Computed values

Al/Al(111), single adatom at a B-type step with alternating Al and Ge edge atoms by PBEsol (remark: the same calculation in r2SCAN+rVV10 missed its lab check on barriers; the adatom is metastable, as it's lower once it enters or rearranges the surface; the added element's arrangement is assumed) → upper-terrace diffusion barrier (hopping) 0.036 eV, hopping activation energy along the base of the step 0.295 eV, E_a for step descent by hopping (initial state at the upper step edge) 0.113 eV, Ehrlich–Schwoebel barrier for hopping (step-descent saddle energy minus terrace saddle energy) 0.199 eV, exchange barrier for interlayer transport down the step, measured from the upper-edge site 0.005 eV, E_ES (exchange), descent saddle relative to terrace saddle 0.091 eV
lone Ni adatom on stepped Au(111) at the B step (triangular microfacet) by RPBE (remark: the same calculation in r2SCAN+rVV10 missed its lab check on barriers; the adatom is metastable, as it's lower once it enters or rearranges the surface) → upper-terrace diffusion barrier (hopping) 0.115 eV, hopping activation energy along the base of the step 0.293 eV, E_a for step descent by hopping (initial state at the upper step edge) 0.487 eV, Ehrlich–Schwoebel barrier for hopping (step-descent saddle energy minus terrace saddle energy) 0.288 eV, exchange barrier for interlayer transport down the step, measured from the upper-edge site 0.123 eV, E_ES (exchange), descent saddle relative to terrace saddle -0.077 eV
isolated Ta adatom on Cu(111) at an A step (square microfacet) by r²SCAN+rVV10 (remark: this method missed its lab check on barriers; the adatom is metastable, as it's lower once it enters or rearranges the surface; functionals disagree on its spin) → upper-terrace diffusion barrier (hopping) 0.079 eV, hopping activation energy along the base of the step 0.308 eV, E_a for step descent by hopping (initial state at the upper step edge) 1.077 eV, Ehrlich–Schwoebel barrier for hopping (step-descent saddle energy minus terrace saddle energy) 1.044 eV, exchange barrier for interlayer transport down the step, measured from the upper-edge site 0.037 eV, E_ES (exchange), descent saddle relative to terrace saddle 0.004 eV